Ba4PdSi3 (space group Pmm2) by r2SCAN meta-GGA => optical dielectric constant (real part, 633 nm) 5.5, ε_2 at 633 nm 12
YNi6P4 (space group P-6m2) by r2SCAN meta-GGA => optical dielectric constant (real part, 633 nm) 1.3, ε_2 at 633 nm 14
Ca2Pt2In3Ge (space group Cm) by r2SCAN meta-GGA => optical dielectric constant (real part, 633 nm) -2.5, ε_2 at 633 nm 16
MnNiPd2 (space group P4/mmm) by r2SCAN meta-GGA => optical dielectric constant (real part, 633 nm) 1.8, ε_2 at 633 nm 21
Ti2CoGa2 (space group I4_1/amd) by r2SCAN meta-GGA => optical dielectric constant (real part, 633 nm) 5.1, ε_2 at 633 nm 26
Ca2Cu3ZnAs4 (space group P-4m2) by r2SCAN meta-GGA => optical dielectric constant (real part, 633 nm) 11, ε_2 at 633 nm 9.2
YNiIn5 (space group P4/mmm) by r2SCAN meta-GGA => optical dielectric constant (real part, 633 nm) -4.2, ε_2 at 633 nm 30
IrGaGe (space group F-43m) by r2SCAN meta-GGA => optical dielectric constant (real part, 633 nm) -5.2, ε_2 at 633 nm 7.6